With PBE, we obtain for Eu₂OTe [R3̄m, no. 166] a total magnetic moment per atom of 3.50 Bohr magnetons per atom.

Calculations on Ni₂MnAg₆O₆ [C2/c, no. 15] with r2SCAN yield a total magnetic moment per atom of 0.00 Bohr magnetons per atom.